With HSE06, we obtain for InPSeS₃ (P1, triclinic) a high-frequency dielectric constant of 5.36, a RI of 2.32, a double refraction of 0.094, a below-bandgap Fresnel reflectance of 0.157 and an αel of 21.2 Å³ per formula unit.
Calculations on Al₄GeO₈ (C2/m, monoclinic) with r2SCAN yield a high-frequency dielectric constant of 3.03, an ε_ion of 5.24, a RI of 1.74, a double refraction of 0.060, a below-bandgap Fresnel reflectance of 0.073 and an αel of 12.4 Å³ per formula unit.
Calculations on MnC₆O₆N₂H₆S₂F₆ (P-1, triclinic) with r2SCAN+U+rVV10 and HSE06 yield a high-frequency dielectric constant of 2.22, an ε_ion of 1.41, a RI of 1.49, a double refraction of 0.106, a below-bandgap Fresnel reflectance of 0.039 and an αel of 23.3 Å³ per formula unit.
With HSE06, we obtain for ReO3-type AlF₃ a high-frequency dielectric constant of 1.83, a RI of 1.35, a double refraction of 0.000, a below-bandgap Fresnel reflectance of 0.023 and an αel of 2.41 Å³ per formula unit. When AlF3 (R-3c) is measured, the refractive index is 1.376.
Calculations on CoAs₂O₆ (P-31m, trigonal) with HSE06 yield a high-frequency dielectric constant of 3.80, a RI of 1.95, a double refraction of 0.140, a below-bandgap Fresnel reflectance of 0.104 and an αel of 10.3 Å³ per formula unit.
With r2SCAN and r2SCAN+rVV10, we obtain for BaAu₂SnSe₄ (C222₁, orthorhombic) a high-frequency dielectric constant of 8.11, an ε_ion of 5.02, a RI of 2.85, a double refraction of 0.475, a below-bandgap Fresnel reflectance of 0.231 and an αel of 37.8 Å³ per formula unit.
With HSE06, we obtain for LiSr₃NbO₆ (R-3c, rhombohedral) a high-frequency dielectric constant of 3.64, a RI of 1.91, a double refraction of 0.027, a below-bandgap Fresnel reflectance of 0.098 and an αel of 17.3 Å³ per formula unit.
Calculations on AlVF₅ (Immm, orthorhombic) with HSE06 yield a high-frequency dielectric constant of 2.07, a RI of 1.44, a double refraction of 0.003, a below-bandgap Fresnel reflectance of 0.033 and an αel of 5.26 Å³ per formula unit.